Computed values

We ran PBEsol on α-In2Se3-like monolayer Ga2S3 (at -2% biaxial strain, uniform polarization reversal at fixed lattice) (remark: not checked against measurements) and found that its switching barrier is 99.86 meV per 5-atom cell.

When α-In2Se3-like monolayer Ga2Se3 (at -2% biaxial strain, uniform polarization reversal at fixed lattice) is calculated with r2SCAN (remark: not checked against measurements), the switching barrier is 55.81 meV per 5-atom cell.